First-principles data

an α-In2Se3-type monolayer of AlGaS2Se (S-Al-Se-Ga-S from the bottom), the polar form is the one with its fourfold metal below, uniform polarization reversal at fixed lattice, starting with the fourfold metal below and sixfold above, s is the path length over all atoms / r2SCAN+rVV10 (remark: not checked against measurements) / energy relative to the start at s = 2.49 Å: -83.3 meV per 5-atom cell / energy relative to the start at s = 2.82 Å: -130.2 meV per 5-atom cell / energy relative to the start at s = 3.16 Å: -175.7 meV per 5-atom cell / energy relative to the start at s = 3.57 Å: -238.1 meV per 5-atom cell / energy relative to the start at s = 3.92 Å: -291.1 meV per 5-atom cell / energy relative to the start at s = 4.25 Å: -328.5 meV per 5-atom cell